crystal, system, functional, remark, result
bare anatase TiO2(101), "surface Ti atom (bonded to 5 O, and to F of the adsorbate; 0.8 Å below the adsorbate-free surface's top heavy atom) beside intact adsorbed CHF3, coverage 0.86 per nm²", HSE06 ΔSCF on r²SCAN+rVV10 geometries, "its lab check passed, but had no case like this; less sure for a transition metal in a compound", core-level Ti 2p3/2 binding-energy shift (relative to the substrate's own line) -0.08 eV
clean Mo(110), "Ti atom (in Br4Ti; bonded to 4 Br, and to 4 Mo of the surface) of reacted TiBr4 (split into Br2Ti (on Mo) and 2 × Br (on Mo)), coverage 0.89 per nm²", r²SCAN ΔSCF on r²SCAN+rVV10 geometries, not checked against measurements; other products may be lower; less sure for a transition metal in a compound, "core-level Ti 2p3/2 binding-energy shift (relative to Ti bonded to 4 Br in gaseous TiBr4, after adding the adsorbate-free surface's work function) -5.31 eV; initial-state part of the Ti 2p3/2 shift (relative to Ti bonded to 4 Br in gaseous TiBr4, after adding the adsorbate-free surface's work function) -2.09 eV; final-state (screening) part of the Ti 2p3/2 shift (relative to Ti bonded to 4 Br in gaseous TiBr4, after adding the adsorbate-free surface's work function) -3.22 eV"
bare TiN(100), "surface Ti atom (bonded to 5 N, and to Cl of the adsorbate; 0.1 Å below the adsorbate-free surface's top heavy atom; one of 2 alike) beside the adsorbed product of the step TiCl3* → TiCl2* + Cl* (earlier: TiCl4 dissociates at its bond to Cl), coverage 0.86 per nm²", PBEsol ΔSCF on r²SCAN+rVV10 geometries, "its lab check passed, but had no case like this; the product may have lower forms", core-level Ti 2p3/2 binding-energy shift (relative to the substrate's own line) 0.09 eV
Ir(111)-(2×2) with 0.25 ML of O in fcc sites, "Ti atom (bonded to 4 O, and to O of the surface) of intact adsorbed Ti(OMe)4, coverage 0.98 per nm²", r²SCAN ΔSCF on r²SCAN+rVV10 geometries, not checked against measurements; a bond of the surface opens; less sure for a transition metal in a compound, "core-level Ti 2p3/2 binding-energy shift (relative to Ti bonded to 4 O in gaseous Ti(OMe)4, after adding the adsorbate-free surface's work function) -1.09 eV; initial-state part of the Ti 2p3/2 shift (relative to Ti bonded to 4 O in gaseous Ti(OMe)4, after adding the adsorbate-free surface's work function) 1.66 eV; final-state (screening) part of the Ti 2p3/2 shift (relative to Ti bonded to 4 O in gaseous Ti(OMe)4, after adding the adsorbate-free surface's work function) -2.75 eV"
bare C54-TiSi2(001), "surface Ti atom (bonded to H and 8 Si, and to C of the adsorbate; level with the adsorbate-free surface's top heavy atom) beside intact adsorbed dicobalt hexacarbonyl tert-butylacetylene, coverage 0.64 per nm²", RPBE ΔSCF on r²SCAN+rVV10 geometries, "its lab check passed, but had no case like this; the thin slab distorts; the surface is metastable, as it has a lower form; partly dissociated, with a bond stretched by over 18%", core-level Ti 2p3/2 binding-energy shift (relative to the substrate's own line) 0.38 eV
clean (0001)-oriented α-Al₂O₃ surface, "Ti atom (bonded to 4 O, and to 3 O of the surface) of intact adsorbed Ti(OMe)4, coverage 0.73 per nm²", PBEsol ΔSCF on r²SCAN+rVV10 geometries, "not checked against measurements; less sure, as electrons probably drifted into a level that the hole pulls down; less sure for a transition metal in a compound", core-level Ti 2p3/2 binding-energy shift (relative to Ti bonded to 4 O in gaseous Ti(OMe)4) 0.74 eV
bare InAs(110), "Ti atom (in Cl3Ti; bonded to 3 Cl, and to As of the surface) of the adsorbed product of the step TiCl4 → TiCl3* + Cl*, coverage 0.64 per nm²", r²SCAN ΔSCF on r²SCAN+rVV10 geometries, "not checked against measurements; the product may have lower forms; less sure, as electrons probably drifted into a level that the hole pulls down; less sure for a transition metal in a compound", core-level Ti 2p3/2 binding-energy shift (relative to Ti bonded to 4 Cl in gaseous TiCl4) -3.86 eV; final-state (screening) part of the Ti 2p3/2 shift (relative to Ti bonded to 4 Cl in gaseous TiCl4) -3.18 eV
p(2×2) asymmetric-dimer reconstruction of clean Ge(100), "Ti atom (bonded to 4 N, and to Ge of the surface) of intact adsorbed Ti(NMe2)4, coverage 0.78 per nm²", HSE06 ΔSCF on r²SCAN+rVV10 geometries, "not checked against measurements; less sure, as electrons probably drifted into a level that the hole pulls down; less sure for a transition metal in a compound", core-level Ti 2p3/2 binding-energy shift (relative to Ti bonded to 4 N in gaseous Ti(NMe2)4) -0.12 eV
"AlN(10-10) fully covered with Al-NH₂ and N-H groups (one NH₂ per top Al, one H per top N)", "Ti atom (bonded to 4 Cl, and to 2 N of the surface) of intact adsorbed TiCl4, coverage 1.08 per nm²", r²SCAN ΔSCF on r²SCAN+rVV10 geometries, "not checked against measurements; less sure, as electrons probably drifted into a level that the hole pulls down; less sure for a transition metal in a compound", core-level Ti 2p3/2 binding-energy shift (relative to Ti bonded to 4 Cl in gaseous TiCl4) -3.18 eV; final-state (screening) part of the Ti 2p3/2 shift (relative to Ti bonded to 4 Cl in gaseous TiCl4) -1.67 eV
(2×1)-reconstructed Si₀.₅Ge₀.₅(100) with each dimer atom capped by a single H, "Ti atom (in Cl3Ti; bonded to 3 Cl, and to Si of the surface) of the adsorbed product of the step Si-H* + TiCl4 → Si-TiCl3* + HCl, coverage 0.82 per nm²", PBEsol ΔSCF on r²SCAN+rVV10 geometries, "not checked against measurements; one random arrangement of the alloy; the product may have lower forms; less sure, as electrons probably drifted into a level that the hole pulls down; less sure for a transition metal in a compound", core-level Ti 2p3/2 binding-energy shift (relative to Ti bonded to 4 Cl in gaseous TiCl4) -3.97 eV
clean Co(0001), "Ti atom (bonded to 4 Cl, and to Co of the surface) of intact adsorbed TiCl4, coverage 1.19 per nm²", PBEsol ΔSCF on r²SCAN+rVV10 geometries, not checked against measurements; about the mean of a spin-split line; less sure for a transition metal in a compound, "core-level Ti 2p3/2 binding-energy shift (relative to Ti bonded to 4 Cl in gaseous TiCl4, after adding the adsorbate-free surface's work function) -5.02 eV"